crystal & space group & system & functional & calculated energy gap [eV] \\
\hline
InCu2AuSn2 & I4mm, No. 107 & - & PBEsol & 0.00 \\
TiPtSe4 & P2/m, No. 10 & on the lattice of NbPtSe4 & rVV10 & 0.00 \\
Hf2Zr2C3As & R-3m & - & LDA & 0.00 \\
Si2CGe & Pm, No. 6 & -0.75% biaxial strain in the (001) plane & PBE & 0.00 \\